Simulation summary

Q: What does r2SCAN ΔSCF on r2SCAN+rVV10 geometries give for a surface O atom (bonded to Si, and to Sb of the adsorbate; 0.3 Å below the adsorbate-free surface's top heavy atom) beside the adsorbed product of the step O-Sb(OEt)2* + H → O-Sb(OEt)* + EtOH (earlier: Sb(OEt)3 binds at O-H and loses OEt as EtOH) on α-cristobalite SiO₂(101) slab with single (Q3) silanols at a coverage of 4.9 nm⁻² (surface concentration Γ = 0.61 nm⁻²) (remark: its lab check passed, but had no case like this; the product may have lower forms)?
A: The initial-state contribution to the O 1s core-level shift relative to the substrate peak is -0.37 eV.